DFT results

Compound, Space group, System, Method, Remark, Result
Cs4ClF3, #221, -, DFT-PBEsol, -, incompressibility 20 GPa
ZrHfCGe, #187, "neutral V(Ge) (next to 6 Zr), 32-atom cell, from the pure elements", TM, doubtful: it includes the strain energy of another functional's geometry, formation energy E_f 2.72 eV
Cu2LuO4, #88, -, DFT-PBEsol, -, unit cell dimension a 5.548 Å; unit cell dimension c 9.461 Å
Hf4CuZn3, P4/mmm, -, vdW-DF2, -, density of states within about 0.4 eV of the Fermi energy 0.739 states/eV per atom
Cr2CoTe4(001) surface, #12, 11.6 Å film, DFT (LDA), -, net magnetization 1.05 μB/atom
galena (PbS), -, "Ir(Pb), 12.5% Ir", DFT (r2SCAN), -, unit cell dimension a 5.865 Å; average distance from the dopant site to its 6 nearest neighbors 2.547 Å; ΔV_atom/V_atom -5.408 %
Hg5InCa10, #8, middle pair, DFT (r2SCAN), -, density of states within about 0.4 eV of the Fermi energy 0.835 states/eV per atom; binding energy E_b of the defect pair (negative for attraction) -0.010 eV
FeMnGe, #62, -, DFT-PBEsol, -, density of states within about 0.4 eV of the Fermi energy 0.585 states/eV per atom; spin polarization near the Fermi level -45.76 %; maximum atom-resolved spin moment 2.933 Bohr magnetons